Simulation summary

formula & symmetry & case & theory & remark & ¹⁷⁷Hf isotropic hyperfine parameter a$_{iso}$ [MHz] & axial part (A∥ − A$_{iso}$)/2 of the ¹⁷⁷Hf hyperfine tensor [MHz] \\
\hline
monoclinic HfO2 & P21/c & vanadium (V, which isn't a vacancy) on Hf's site, charge -1, spin 1, about C1 symmetry, nucleus: Hf with 7 O at 2.04 to 2.25 Å, 3.4 Å from the atom with the most spin & DD-PBE0 on HSE06 geometries & hardly checked against measurements for such a metal; the isotropic part lacks core polarization & 2.62 & 0.14 \\